TASK predicts that a V_O complex with 2 N replacing 2 neighboring O, near the a-Al₂O₃/a-InGaZnO₄ interface (2.0 Å from interface 1 on the amorphous Al₂O₃ side) (remark: one site in one model; a metastable level in HSE06; the glass itself may hold the carrier; includes a wider rearrangement of the stack; the same calculation in HSE06 missed its lab check) has a transition level above valence band of amorphous InGaZnO4 (+3/+2) of 0.75 eV and a transition level above valence band of amorphous InGaZnO4 (+2/+1) of 0.51 eV.
DFT-r2SCAN predicts that a Ga vacancy with added 2 H near the interface of amorphous SiO2 on amorphous InGaZnO4 (model 2) (2.4 Å from interface 1 on the amorphous InGaZnO₄ side) (remark: one site in one model; the defect moves or rebonds away from this site; includes a wider rearrangement of the stack; the same calculation in HSE06 missed its lab check) has a transition level above valence band of amorphous InGaZnO4 (+3/+1) of 0.23 eV and a transition level above valence band of amorphous InGaZnO4 (+1/-1) of 0.58 eV.
DFT-HSE06 predicts that hydrogen interstitial close to the amorphous HfO₂/amorphous InGaZnO₄ interface (5.8 Å into the amorphous InGaZnO4 from interface 1, bonded to 1 O at charge +1, bonded to 1 Ga + 1 In + 1 Zn at charge -1) (remark: one site in one model; one charge is only metastable; the glass itself may hold the carrier; this method missed its lab check) has a transition level above valence band of amorphous InGaZnO4 (+1/-1) of 3.42 eV, a transition level below conduction band of amorphous InGaZnO4 (+1/-1) of -0.79 eV, a transition level above valence band of amorphous HfO2 (+1/-1) of 3.18 eV and a transition level below conduction band of amorphous HfO2 (+1/-1) of 2.38 eV.